* c-Si, pair made of a lattice vacancy and carbon on a lattice site (VSi–CSi), charge -1, spin 1/2, about Cs symmetry, nucleus: Si with 4 Si at 2.36 Å, 3.8 Å from the atom with the most spin: DFT-HSE06 (remark: the isotropic part lacks core polarization) ²⁹Si A-tensor principal component of least magnitude -22.3 MHz, middle principal silicon-29 HFC value by magnitude -23.4 MHz, largest-magnitude principal value of the ²⁹Si hyperfine tensor -37.1 MHz